Computed values

rev-vdW-DF2 run on MoF5* → MoF4* + F* on Si-terminated Mo3Si(110) with 8.9 Si/nm² preadsorbed, slab cell with a surface area of 1.35 nm² finished: Mo-F bond length in the transition state (breaking bond) = 2.97 Å, magnitude of the TS imaginary frequency with the slab atoms held fixed = 74 1/cm, q_ads(TS), net Bader charge = -1.63 e, zero-point energy correction to the forward activation energy = -0.01 eV